{"compound": "3R-silver aluminium oxide", "method": "r²SCAN", "rms displacement at 298 K (Ag, c) [Å]": 0.063, "rms displacement at 298 K (Ag, perpendicular to c) [Å]": 0.082, "rms displacement at 298 K (Al, c) [Å]": 0.066, "rms displacement at 298 K (Al, perpendicular to c) [Å]": 0.059, "rms displacement at 298 K (O, c) [Å]": 0.065, "rms displacement at 298 K (O, perpendicular to c) [Å]": 0.067}
{"compound": "hexagonal Cu6GeNbS8", "space_group": "No. 186", "method": "r²SCAN", "rms displacement at 298 K (S, c) [Å]": 0.094, "rms displacement at 298 K (S, perpendicular to c) [Å]": 0.098}